First-principles data

Y₃TlZnP₄ (space group P4̄3m), (001) plane strained biaxially by -0.8%
functional: WC
energy relative to the unstrained cell: 0.677 meV/atom
mean in-plane stress, positive in tension: -0.491 GPa